Computed values

Q: What does HSE06 ΔSCF on r²SCAN+rVV10 geometries give for a C atom (bonded to 2 H, N and C; one of 4 alike) of intact adsorbed Hf(NEtMe)4 on bare (0001) surface of α-Al2O3 (coverage 0.73 per nm²) (remark: its lab check passed, but had no case like this)?
A: The C 1s core-level binding energy (CLBE, from the surface's pre-adsorption vacuum level, aligned to one measured peak) is 290.56 eV.

Task: estimate the DD-PBE0 on HSE06 geometries result for a N dopant on an O site (N_O) in InGaZnO4 (indium gallium zinc oxide) [P2/m] (Ga and Zn ordered in rows, charge +1, spin 1, on the O site with 2 Ga and 2 Zn at a mean 1.99 Å, about Cs symmetry, nucleus: O with 2 Ga at 1.88 to 1.94 Å and 1 Zn at 2.05 Å, 2.83 Å from the atom with the most spin, mean of 2 alike) (remark: this charge is never the stable one).
Answer: isotropic part of the ¹⁷O hyperfine tensor -6.35 MHz, ¹⁷O anisotropic hfi parameter (A∥ − a)/2 -4.87 MHz and Voronoi atomic spin population ρ 0.056 electrons

Q: What does PBEsol give for Au-doped Cu Σ5 (310)[001] symmetric tilt grain boundary (fcc) (one solute atom per 0.81 nm²) (remark: only its sign in r2SCAN was checked against measurements)?
A: The solute-induced change in the work of separation per solute atom in the Rice-Wang model, solute staying where cleavage leaves it (negative = embrittling) is 0.15 eV.

Q: What does r2SCAN give for CsCl-type YCd (r2SCAN structure)?
A: The ρλ at constant λ is 12.9 ×10⁻¹⁶ Ω m².

Task: estimate the B2GP-PLYP-D3(BJ)//ωB97X-D3(BJ) result for the gas-phase dissociation ReO2F3 → ReO2F2 + F (remark: not checked against measurements).
Answer: dissociation energy at 0 K 4.25 eV

Task: estimate the r²SCAN + a Boltzmann size-effect model result for LiPt [P-6m2] ((10-10) top surface, current along [-12-10], single crystal with fully diffuse surfaces) (remark: not checked against measurements; its bulk resistivity comes from a calculation that missed its lab check).
Answer: 295 K resistivity of a square nanowire, 5 nm × 5 nm cross-section 9.28 μΩ·cm, 295 K resistivity of a square nanowire, 10 nm × 10 nm cross-section 6.71 μΩ·cm and 295 K resistivity of a square nanowire, 20 nm × 20 nm cross-section 5.22 μΩ·cm

Q: What does r²SCAN+rVV10 give for wurtzite ZnO(0001) hydroxylated with 5.6 bridging OH per nm², after adsorption of 0.9 HCl per nm² (1.08 nm² cell) (remark: a rebuilt layer, which a real surface needn't reach; the polar slab has an unscreened field)?
A: The average Bader charge on added H atoms coordinated to 1 O is 0.62 e and the average H-O distance for added H with 1 bonded O neighbors is 0.985 angstrom.

Task: estimate the RPBE result for P at the Σ9 (114)[1-10] symmetric tilt grain boundary in bcc Mo (one solute atom per 0.84 nm²) (remark: the same calculation in r2SCAN missed its lab check).
Answer: lowest segregation energy, referenced to a substitutional site in bulk Mo (negative values favour segregation) -1.92 eV

Task: estimate the ωB97M-V/SMD//B3LYP-D4 result for the aqueous cleavage of the Hf-O bond of Hf(OH)3-OAl(OH)2(H2O) (a cluster model of doped or mixed HfO2) by OH⁻ (3 further explicit waters, etchant at 1 mol/L, hydrolysis) (remark: this method missed its lab check; includes the metal's uptake of water; the metal may hold too few waters; forms with a further bridge, which can be much lower, were left out).
Answer: G(reactant complex) − G(separated reactants) at 25 °C -111.8 kJ/mol, ΔG(separated reactants → TS) at 25 °C for Hf–O rupture -65.3 kJ/mol and G(product complex) − G(separated reactants) at 25 °C -104.2 kJ/mol

Task: estimate the r²SCAN+rVV10 result for the reaction Hf(NMe2)4 → Hf(NMe2)3* + NMe2* (dissociative adsorption) on pristine MgO(100) surface (1.41 nm² cell) (remark: not checked against measurements).
Answer: adsorption energy before reaction, E(adsorbed) − E(separated) -1.88 eV

Task: estimate the ωB97M-V//ωB97X-D3(BJ) result for the gas-phase ion-pair formation e⁻ + WOF4(OMe2) → WOF3(OMe2)⁺ + F⁻ + e⁻ (remark: not checked against measurements).
Answer: thermodynamic energy threshold E_thr at 0 K 9.19 eV

Q: What does ωB97M-V//ωB97X-D3(BJ) give for the Ni(CH3N(CH3)CHCH(CH3)O)(dmap) + H2 product channel of the gas-phase Ni(dmap)2 + H reaction (dmap: 1-dimethylamino-2-propoxide) (remark: this method missed its lab check on activation energies; spin-contaminated)?
A: The Δ‡H at 298 K (doublet PES, referenced to separated reactants) is 28.4 kJ/mol.